intermediate in the gas-phase ligand-exchange reaction WOF$_4$ + AlH(CH$_3$)$_2$ → WH(O)F$_3$ + Al(CH$_3$)$_2$F, singlet, with both the old and the new bonds
functional: PBE0-D3(BJ)//ωB97X-D3(BJ) (ωB97X-V for some structures)
remark: not checked against measurements
enthalpy at 298 K relative to the separated reactants: -137.1 kJ/mol

reactant complex (RC) of the protolysis SiHCl3(g) + (CH3)2NNH2(g) → SiCl3NHN(CH3)2(g) + H2(g), singlet
functional: ωB97M-V//ωB97X-D3(BJ)
remark: not checked against measurements
enthalpy at 298 K relative to the separated reactants: -28.2 kJ/mol

gas-phase adduct of ZrCl$_4$ with H$_2$O$_2$ preceding protonolysis to Zr(OOH)Cl$_3$ and HCl, singlet
functional: PW6B95-D3(BJ)//ωB97X-D3(BJ)
remark: not checked against measurements
enthalpy at 298 K relative to the separated reactants: -54.6 kJ/mol

reactant complex (RC) for the abstraction Ga(C$_2$H$_5$)$_3$(g) + OH(g) → Ga(CH$_3$CH)(C$_2$H$_5$)$_2$(g) + H$_2$O(g), doublet
functional: PW6B95-D3(BJ)//ωB97X-D3(BJ)
remark: not checked against measurements
enthalpy at 298 K relative to the separated reactants: -195.1 kJ/mol

the reactant complex of the gas-phase reaction MoCl5 + Si(OH)(OSiH3)3 → Mo(OSi(OSiH3)3)Cl4 + HCl, doublet; second reactant: a molecular model of a lone silanol; surface modeled: silica
functional: PBE0-D3(BJ)//ωB97X-D3(BJ)
remark: not checked against measurements
enthalpy at 298 K relative to the separated reactants: -70.4 kJ/mol

gas-phase NbI$_5$ + AlH$_3$ ligand-exchange product complex before dissociation into NbHI$_4$ and AlH$_2$I, singlet
functional: PBE0-D3(BJ)//ωB97X-D3(BJ)
remark: not checked against measurements
enthalpy at 298 K relative to the separated reactants: -189.4 kJ/mol

pre-reaction complex for the gas-phase abstraction reaction TiCl$_4$ + H → TiCl$_3$ + HCl, doublet
functional: PW6B95-D3(BJ)//ωB97X-D3(BJ)
remark: not checked against measurements
enthalpy at 298 K relative to the separated reactants: -1.2 kJ/mol

reactant complex of the gas-phase ligand exchange Ni(acac)2 + BH3 → NiH(acac) + BH2OC(CH3)(CHC(CH3)(O)), triplet; acac: acetylacetonate
functional: ωB97M-V//ωB97X-D3(BJ)
remark: not checked against measurements; a ground state's spin is unsure
enthalpy at 298 K relative to the separated reactants: -100.0 kJ/mol

the reactant complex of the gas-phase reaction HfCpCl3 + Si(NH2)(OSiH3)3 → Hf(NH2)CpCl2 + SiCl(OSiH3)3, singlet; second reactant: a molecular model of an amino group on oxide; surface modeled: silicon oxynitride
functional: PW6B95-D3(BJ)//ωB97X-D3(BJ)
remark: not checked against measurements
enthalpy at 298 K relative to the separated reactants: -106.8 kJ/mol

reactant complex of the gas-phase oxidative addition CuCp + Si2H6 → Cu(SiH3)2Cp, singlet
functional: PBE0-D3(BJ)//ωB97X-D3(BJ)
remark: not checked against measurements
enthalpy at 298 K relative to the separated reactants: -123.4 kJ/mol

gas-phase MoOF$_4$ + AlI$_3$ ligand-exchange product complex before dissociation into MoOF$_3$I and AlFI$_2$, singlet
functional: PW6B95-D3(BJ)//ωB97X-D3(BJ) (ωB97X-V for some structures)
remark: not checked against measurements
enthalpy at 298 K relative to the separated reactants: -139.3 kJ/mol

reactant complex of the gas-phase reaction Mo(MeCp)(CO)2(NO) + Si(NH2)4 → Mo(NH2)(CO)2(NO) + Si(NH2)3(cyclo[C(CH3)CHCHCHCH]), singlet; second reactant: a molecular model of an amino group; surface modeled: silicon nitride
functional: r2SCAN-D4//ωB97X-D3(BJ)
remark: not checked against measurements
enthalpy at 298 K relative to the separated reactants: -22.9 kJ/mol

gas-phase RhCl(CO)$_2$ + AlI$_3$ ligand-exchange product complex before dissociation into RhI(CO)$_2$ and AlClI$_2$, singlet
functional: PW6B95-D3(BJ)//ωB97X-D3(BJ)
remark: not checked against measurements
enthalpy at 298 K relative to the separated reactants: -226.4 kJ/mol

reactant complex of the gas-phase abstraction Rh(acac)(cod) + H → Rh(cyclo[CH2CH2CHCHCH2CHCHCH])(acac) + H2, doublet; acac: acetylacetonate, cod: 1,5-cyclooctadiene
functional: r2SCAN-D4//ωB97X-D3(BJ)
remark: not checked against measurements
enthalpy at 298 K relative to the separated reactants: -96.9 kJ/mol

product complex of the gas-phase reaction Al(CH3CH(CH3)O)(CH3)2 + Si(OCH3)(OSiH3)3 → Al(CH3O)(CH3)2 + Si(OSiH3)3(OCH(CH3)2), singlet; second reactant: a molecular model of a methoxy group; surface modeled: silica
functional: ωB97M-V//ωB97X-D3(BJ)
remark: not checked against measurements
enthalpy at 298 K relative to the separated reactants: -111.7 kJ/mol

an intermediate of the gas-phase ligand exchange Co(tmeda)Cl2 + BH3 → CoH(tmeda)Cl + BH2Cl, quartet, with both the old and the new bonds; tmeda: tetramethylethylenediamine
functional: ωB97M-V//ωB97X-D3(BJ)
remark: not checked against measurements
enthalpy at 298 K relative to the separated reactants: -72.2 kJ/mol